Computed values

Crystal, Space group, Case, Theory, Remark, Cleavage energy E_cl [J m-2]
rhombohedral Cr2 O11 Ta2, #166, "isolated sheet, 1-layer slab", PET-OMat-S+D3(BJ) (machine-learned potential), -, 0.31
ScCl, R-3m, "sheet, 1 layer", rVV10, -, 0.30
Hf2ZrSnS8, C2/m, "sheet, 3 layers", r2SCAN+D3(BJ), -, 0.34
OsO2Cl2, I4/mmm, "sheet, 2 layers", r2SCAN+D3(BJ), doubtful, 0.29
rhombohedral Pt1 Se2, #166, "isolated sheet, 1-layer slab", rVV10, -, 0.46
orthorhombic P2 S3, #31, "isolated sheet, 2-layer", rVV10, -, 0.27
monoclinic 1T'-WTe2, -, "isolated sheet, 2-layer", rVV10, -, 0.46
BiSbTe3, Pmn21, "sheet, 1 layer", rVV10, -, 0.40
rhombohedral Ga2 Mn1 S4, #160, "isolated sheet, 1-layer slab", rev-vdW-DF2, -, 0.40
monoclinic Bi1 In1 Sb2 Te6, #6, "isolated sheet, 2-layer", r2SCAN+D3(BJ), -, 0.33
Hf5Se6Te4, Cm, "sheet, 1 layer", r2SCAN+D3(BJ), -, 0.31
rhombohedral P1 Se2 Ti2, #166, "isolated sheet, 3-layer", rVV10, -, 0.51
monoclinic Br6 Ca2 Hg1, #12, "isolated sheet, 4-layer", MACE-MPA-0+D3(BJ) (machine-learned potential), -, 0.19
triclinic In1 Se3, #1, "isolated sheet, 1-layer slab", r2SCAN+D3(BJ)-ATM, -, 0.26
TaSnS4, P21/m, "sheet, 2 layers", r2SCAN+rVV10, -, 0.33
trigonal Ag1 Nb1 S4 Ta1, #156, "isolated sheet, 1-layer slab", r2SCAN+D3(BJ)-ATM, -, 0.36
Ti2Mo3S10, Cm, "sheet, 2 layers", rVV10, -, 0.51
rhombohedral Bi1 I1 Mg1 Sr1, #166, "isolated sheet, 1-layer slab", HSE06+D3, -, 0.12
rhombohedral Mo1 S1 Se1, #160, "isolated sheet, 2-layer", MACE-MPA-0+D3(BJ) (machine-learned potential), -, 0.51
ZrSSe, P2/m, "sheet, 1 layer", r2SCAN+D3(BJ), -, 0.34
monoclinic Bi4 Sb1 Sc1 Te9, #8, "isolated sheet, 2-layer", r2SCAN+D3(BJ), -, 0.32
monoclinic Mo1 Re1 S4, #6, "isolated sheet, 1-layer slab", r2SCAN+D3(BJ)-ATM, -, 0.32
monoclinic I2 Nb1 Se1 Te1, #12, "isolated sheet, 1-layer slab", r2SCAN+D3(BJ), -, 0.26
orthorhombic ordered SnSe1.5Te0.5, #31, "isolated sheet, 2-layer", BEEF-vdW, -, 0.19
Ti2CF2, P-3m1, "sheet, 1 layer", r2SCAN+D3(BJ), -, 0.49
monoclinic Mo1 S1 Se3 W1, #6, "isolated sheet, 1-layer slab", PET-MAD-S 1.6+D3(BJ) (machine-learned potential), -, 0.43
rhombohedral Se2 Zr1, #166, "isolated sheet, 2-layer", rVV10, -, 0.37
monoclinic Mo1 O4 Zn1, #15, "isolated sheet, 1-layer slab", vdW-DF-C09, -, 0.56
rhombohedral C1 Sb2 Ta2, #166, "isolated sheet, 1-layer slab", rVV10, doubtful, 0.45
monoclinic S2 Te1, #5, "isolated sheet, 2-layer", HSE06+D3, -, 0.19
NbSeSI2, P-1, "sheet, 2 layers", rVV10, -, 0.33
hexagonal Ga1 Ni3 Te2, #194, "isolated sheet, 1-layer slab", r2SCAN+rVV10, -, 0.45